| Compound | Case | Theory | Remark | Energy relative to AcBbA BcCaB stacking at 2 V/nm [meV per unit cell] |
|---|---|---|---|---|
| bilayer of α-In2Se3 (fourfold side down) on α-In2Se3 (fourfold side up) midway between AcBbA BcCaB and AcBbA CaAbC stacking | sites lettered from the bottom, anions in capitals, in an applied vertical field D/ε0, positive upward, atoms held fixed | r2SCAN+rVV10 | not checked against measurements | 19.86 |